Calculated properties

r²SCAN+rVV10 run on Co2NbTe6 (C2/m) finished: formation enthalpy = -0.3 eV atom⁻¹
r²SCAN+rVV10 run on triclinic Si3As2Se3 (P-1, no. 2) finished: formation enthalpy = -0.3 eV atom⁻¹
HSE06 hybrid DFT run on Li3Mg(CO3)(PO4) (P-1) finished: formation enthalpy = -2.3 eV atom⁻¹
r2SCAN meta-GGA run on MgVCrCuZnSn (P1) finished: formation enthalpy = 0.0 eV atom⁻¹
r²SCAN+rVV10 run on tetragonal Al2HfS5 (I4_1/amd, no. 141) finished: formation enthalpy = -1.4 eV atom⁻¹
r2SCAN meta-GGA run on BaMgCo2N2 (P42/mcm) finished: formation enthalpy = -0.3 eV atom⁻¹
r²SCAN+rVV10 run on CuInXeBr4 (P-3) finished: formation enthalpy = -0.7 eV atom⁻¹
r²SCAN+U run on TlFeO(CO3) (Pbca) finished: formation enthalpy = -1.5 eV atom⁻¹
r2SCAN meta-GGA run on Na2RaSiO4 (I-42m) finished: formation enthalpy = -2.6 eV atom⁻¹
r2SCAN meta-GGA run on monoclinic Ta11Te4 (P2/m, no. 10), spin-unpolarized finished: formation enthalpy = -0.1 eV atom⁻¹
r2SCAN meta-GGA run on orthorhombic SrCdI4 (Cmcm, no. 63) finished: formation enthalpy = -1.3 eV atom⁻¹
HSE06 hybrid DFT run on orthorhombic Zr2GeN4 (Pmma, no. 51) finished: formation enthalpy = -1.1 eV atom⁻¹
r²SCAN+rVV10 run on tetragonal BeGa2Te2 (P-4m2, no. 115) finished: formation enthalpy = -0.2 eV atom⁻¹
r²SCAN+U run on rhombohedral InAl2TiO6 (R-3, no. 148) finished: formation enthalpy = -3.0 eV atom⁻¹
r2SCAN meta-GGA run on triclinic Ca3La2N4 (P-1, no. 2) finished: formation enthalpy = -1.2 eV atom⁻¹
r2SCAN meta-GGA run on NiMnTi2N4 (Cmmm) finished: formation enthalpy = -1.1 eV atom⁻¹
r²SCAN+U run on trigonal AlMo2(BO3)3 (P321, no. 150) finished: formation enthalpy = -2.6 eV atom⁻¹
r²SCAN+U run on orthorhombic Fe2RuO6 (Pbcn, no. 60) finished: formation enthalpy = -1.4 eV atom⁻¹
r²SCAN+rVV10 run on monoclinic SbSe2 (C2/m, no. 12) finished: formation enthalpy = -0.2 eV atom⁻¹
r2SCAN meta-GGA run on orthorhombic CrRu6Ga5 (Immm, no. 71) finished: formation enthalpy = -0.3 eV atom⁻¹
HSE06 hybrid DFT run on Ni2PtO4 (Cmmm) finished: formation enthalpy = -1.0 eV atom⁻¹
r2SCAN meta-GGA run on orthorhombic Sc3WN5 (Pnma, no. 62) finished: formation enthalpy = -1.3 eV atom⁻¹
r²SCAN+U run on NiFeGaO4 (Imma) finished: formation enthalpy = -1.8 eV atom⁻¹
r2SCAN meta-GGA run on dhcp iron monohydride (P6_3/mmc, no. 194) finished: formation enthalpy = 0.1 eV atom⁻¹
r2SCAN meta-GGA run on tetragonal MnGa2Si3 (P-4m2, no. 115) finished: formation enthalpy = 0.0 eV atom⁻¹
r²SCAN+U run on orthorhombic Mn3SiO8 (Pmc2_1, no. 26) finished: formation enthalpy = -2.1 eV atom⁻¹
r²SCAN+rVV10 run on monoclinic Bi4O2(SO4)S3 (Cm, no. 8) finished: formation enthalpy = -1.1 eV atom⁻¹
r²SCAN+rVV10 run on orthorhombic W3S7 (Pmmn, no. 59) finished: formation enthalpy = -0.6 eV atom⁻¹
r²SCAN+rVV10 run on Zn2P2S6 (C2/m) finished: formation enthalpy = -0.5 eV atom⁻¹
r2SCAN meta-GGA run on LuSc2Co4Pd2In3 (Immm) finished: formation enthalpy = -0.4 eV atom⁻¹
r²SCAN+rVV10 run on triclinic HgSc2SiO6 (P-1, no. 2) finished: formation enthalpy = -2.9 eV atom⁻¹
r²SCAN+rVV10 run on monoclinic Au2RuSe3 (Pm, no. 6) finished: formation enthalpy = -0.2 eV atom⁻¹